Simulation summary

PBEsol gives Ti₅CuAl₄ (P4/mmm) a lowest optical phonon frequency at Γ (imaginary shown as negative) of 82.42 cm^-1.